DFT results

When a (10-10) slab of Mg-Rh-Pt-Au compound Mg4Rh2PtAu (R-3m) (film 3.8 angstroms in thickness) is calculated with BEEF-vdW, the work function is 3.94 eV.

We ran HSE06 on substitutional Fe on the Al site in Al2AsIn2P3 (Cmm2) (substituted fraction x = 1/8) and found that its calculated widest gap near the Fermi level is 1.293 eV, its calculated gap between filled and empty levels is 1.293 eV, its net spin moment of the cell is 5 μB and its largest spin moment on one atom is 3.825 μB.

We ran r2SCAN on substitutional Pb on the Al site (site 1 of 3) in Al3B2InP6 (P3m1) (substituted fraction x = 1/9) and found that its lattice constant a is 3.712 Å, its lattice constant c is 18.79 Å, its mean distance from the doped site to its 4 nearest neighbours is 2.603 Å and its change in volume per atom is 2.322 %.

We ran r2SCAN+SOC on a neutral Hf antisite on the Zr site in Hf-Zr-Al compound Hf2ZrAl (P4/mmm) (supercell size: 32 atoms, reference: pure elements) (remark: doubtful: it includes the strain energy of another functional's geometry) and found that its defect formation energy is 0.08 eV.

We ran PBEsol on substitutional Ca on the Rb site in rubidium potassium gold antimonide (RbKAuSb) (P21/m) (substituted fraction x = 1/8) (remark: doubtful) and found that its net spin moment of the cell is 0.193 μB and its largest spin moment on one atom is 0.013 μB.

When hafnium niobium platinum germanide (HfNbPt2Ge2) (Pmn21) is calculated with r2SCAN, the mean distance from Nb to its 15 nearest neighbours is 3.049 Å.

When alpha-PbO2-type germanium dioxide is calculated with PBEsol, the mean electron mass is 0.22 electron masses.

When Lu substituting for Mn in tau-MnAl (P4/mmm) (1 in 16) is calculated with PBEsol (remark: doubtful), the net spin moment of the cell is 33.42 μB.

When NiAu2CuSn2 (Immm) is calculated with SevenNet-l3i5 (machine-learned potential) (remark: without LO-TO splitting), the top optical phonon is 152 cm⁻¹.

We ran HSEsol on a (10-10) slab of Pb6Se5Te (P-3m1) (film 3.8 angstroms in thickness) and found that its calculated band gap is 1.19 eV.

We ran HISS on a sheet of WSTe and found that its ionization potential is 5.45 eV.

We ran r2SCAN+D4 on As4GaIn5P2 (P3m1) and found that its calculated gap between filled and empty levels is 0.160 eV.

We ran PBEsol+D3 on Li2CdSiSe3Te (Cm) and found that its calculated band gap is 1.36 eV.

We ran HSE06 on a (11-20) film of MgZn3Te4 (about 11 Å thick, with S for the outermost Te) and found that its calculated band gap is 2.95 eV.

When Pb5Se2Te3 (I4/mmm) is calculated with N12, the calculated smallest direct gap is 0.523 eV.

When substitutional Al on the Sn site (4-fold site) in tin monosulfide (SnS) (Amm2) (16.7% Al doping) is calculated with HSE06 (remark: doubtful: the cells may differ in a second way, such as a distortion that only some of them made, so their differences needn't come from the stated change), the density of states within about 0.4 eV of the Fermi level is 0.183 states/eV per atom.

We ran HSE06 on substitutional N on the O site in Ba2Ge2OY2 (I4/mmm) (substituted fraction x = 1/5) and found that its calculated gap between filled and empty levels is 0.000 eV.

We ran HSE06 on the (110) surface of ThCl4 (I41/a) (9.1 Å film) and found that its ionization potential is 9.24 eV.

We ran r2SCAN on a (110) slab of W-Ir compound WIr (P4/mmm) (film 7.8 angstroms in thickness) and found that its mean distance to the nearest neighbour is 2.654 Å, its distance between the film's outermost nuclei is 5.680 Å and its shortest distance between two atoms is 2.635 Å.

When FeGa2Ir2PdTi2 (P-4m2) is calculated with MACE-MPA-0 (machine-learned potential), the volume is 14.2 Å³ per atom.

When substitutional Pb on the Ga site in Sr-Ga-Al-Sn compound Sr5Ga2Al3Sn (P-6m2) (substituted fraction x = 1/6) is calculated with PBEsol, the density of states within about 0.4 eV of the Fermi level is 0.362 states/eV per atom.

When a (11-20) slab of Ga2In3P4Sb (R3m) (film 8.2 angstroms in thickness) is calculated with N12-SX, the calculated smallest direct gap is 1.915 eV.

When a (11-20) slab of CMn6N2 (P-31m) (film 7.1 angstroms in thickness) is calculated with HSE06, the calculated band gap is 0.00 eV.

We ran N12 on a neutral Mo monovacancy (site 2 of 2) in rubidium molybdenum arsenide (Rb2Mo3As3) (P-6m2) (supercell size: 32 atoms, reference: pure elements) (remark: doubtful: it includes the strain energy of another functional's geometry) and found that its defect formation energy is 2.32 eV.